formula & symmetry & system & method & M_tot per cell [Bohr magnetons] & largest on-site spin moment [Bohr magnetons] \\
\hline
Br6Tl2Zr & #12 & lead atom occupying a thallium lattice site (Pb_Tl), 1 of 8 replaced & DFT (PBEsol) & 1 & 0.192 \\